DFT results

r²SCAN+rVV10 gives Sn5TeSe4 (space group C2/m) an elastic shear modulus of 31.5 GPa, an E-modulus of 78.8 GPa, a Poisson's ratio ν of 0.25, a crystallographic density D_x of 6.21 g cm⁻³, a bulk modulus B of 52.6 GPa and a universal anisotropy of 2.2.
r2SCAN gives Ba3Al3N5 (space group P-1) an elastic shear modulus of 46.5 GPa, an E-modulus of 121 GPa, a Poisson's ratio ν of 0.30, a crystallographic density D_x of 5.24 g cm⁻³, a bulk modulus B of 102 GPa and a universal anisotropy of 1.3.